Simulation summary

With r2SCAN, we obtain for Mn4OsIr2Ga (I4/mmm) an incompressibility of 191 GPa.